Crystal; Symmetry; System; Functional; Result
NaMn2SbTe; P4mm; -; r2SCAN; "ρ 4.33 g/cm3; energy relative to the most stable decomposition products 21 meV/atom; cohesive energy (E_coh) 3.02 eV per atom"
Cs₂Rh₃Hg₂Pb₅ intermetallic; P6̄2m, #189; -; r2SCAN; "ρ 8.75 g/cm3; energy relative to the most stable decomposition products 10 meV/atom; cohesive energy (E_coh) 2.95 eV per atom; D(E_F) 0.32 per eV per atom"
Zr₄Os₅Al intermetallic; R3̄m, #166; -; PBE; "ρ 13.15 g/cm3; energy relative to the most stable decomposition products 19 meV/atom; cohesive energy (E_coh) 7.53 eV per atom; D(E_F) 0.29 per eV per atom"
CuCdPS₄; Pna2₁, #33; -; r2SCAN; "ρ 3.73 g/cm3; energy relative to the most stable decomposition products 38 meV/atom; cohesive energy (E_coh) 3.32 eV per atom"
T2-Ta₅SiB₂; -; -; PBE; "ρ 14.03 g/cm3; cohesive energy (E_coh) 7.89 eV per atom; D(E_F) 0.33 per eV per atom"
chromium hafnium sulfide (CrHfS₂); Cmcm, #63; -; r2SCAN; "ρ 7.30 g/cm3; energy relative to the most stable decomposition products 78 meV/atom; cohesive energy (E_coh) 5.21 eV per atom; D(E_F) 0.23 per eV per atom"
barium nickel beryllium germanide (BaNi₂BeGe); Cmcm, #63; without spin polarization; r²SCAN+rVV10; "ρ 5.33 g/cm3; cohesive energy (E_coh) 4.22 eV per atom; D(E_F) 0.487 per eV per atom"
lead zinc tungstate (Pb₂ZnWO₆); I4mm, #107; -; r²SCAN+rVV10; "ρ 9.58 g/cm3; cohesive energy (E_coh) 5.18 eV per atom"
titanium tungsten carbide (TiW₄C₅); R3̄m, #166; -; r2SCAN; "ρ 13.68 g/cm3; cohesive energy (E_coh) 7.78 eV per atom; D(E_F) 0.19 per eV per atom"
manganese cobalt iridium silicide (MnCoIrSi); P4/nmm, #129; -; r2SCAN; "ρ 11.38 g/cm3; energy relative to the most stable decomposition products -13 meV/atom; cohesive energy (E_coh) 5.50 eV per atom; D(E_F) 0.17 per eV per atom"
TlH₂SI; Pmma, #51; -; r²SCAN+rVV10; "ρ 4.24 g/cm3; energy relative to the most stable decomposition products 58 meV/atom; cohesive energy (E_coh) 2.65 eV per atom"
cadmium zinc chromium sulfide (CdZnCr₄S₈); F4̄3m, #216; -; r2SCAN; "ρ 4.08 g/cm3; energy relative to the most stable decomposition products 8 meV/atom; cohesive energy (E_coh) 3.90 eV per atom"